According to PET-OMAD-S (machine-learned potential), hexagonal TaNbC$_{2}$ (No. 187) ((10-10) in-plane biaxial strain of +2.4%) has a strain energy of 23.46 meV atom⁻¹ and a mean in-plane stress σ$_{∥}$ (positive = tensile) of 13.53 GPa.

At the PET-MAD-S 1.6 (machine-learned potential) level, trigonal Ge$_{3}$Si$_{5}$ (No. 156) shows a lowest q = 0 optical phonon frequency ν$_{opt}$ (minus sign if imaginary) of 68.20 1/cm.